TiCuSiP (P4/nmm, No. 129)
functional: PBEsol
volume per atom: 13.3 Å^3/atom